According to one-shot HSE06 on r²SCAN+rVV10 orbitals and geometries, a free-standing (111) film of 5 cation layers cut from polar orthorhombic (Pca21) HfO2 (polar axis c, 1×2 cell, with 1 × (F⁻ added on the positive face and O replaced by F on the negative face) per 90 Å² cell) (remark: this method missed its lab check; the k-mesh can miss a band edge) has an ionisation energy from the bulk band edge (polarisation's positive face) of 7.97 eV and a bulk-referenced ionization potential of the negatively polarized surface of 8.68 eV.
According to r²SCAN+rVV10, a polar o-phase (Pca21) ZrO2 (011) film with 8 layers of metal ions and vacuum on both sides (polar axis along c, 3 HF adsorbed on each surface per 38 Å² cell) (remark: not checked against measurements; sensitive to the arrangement of H; the k-mesh can miss a band edge) has an ionization potential (IP) on the positive-polarization side of 6.44 eV, an ionization potential (IP) of the negative polar face of 7.80 eV, an electron affinity of the positive polar surface of 3.11 eV, a depth of the conduction band minimum below the vacuum level of the negative polar face of 4.48 eV and a computed electronic band gap (counting any surface states) of 3.32 eV.
At the r²SCAN+rVV10 level, a free-standing Hf0.5Zr0.5O2 slab (parent phase: tetragonal P42/nmc, orientation: (110), cation layers: 6) (3.6 × 3.6 × 5.2 Å cell setting, Hf/Zr ordered in alternate layers, substitutional NH on 2 O site(s) per 26 Å² of each surface) (remark: not checked against measurements; it may have no barrier to the lower form; sensitive to the arrangement of H; only metastable; the k-mesh can miss a band edge) shows an average ionization potential of the two surfaces of 5.47 eV, an EA (average of both surfaces) of 2.18 eV and a computed electronic band gap (counting any surface states) of 3.29 eV.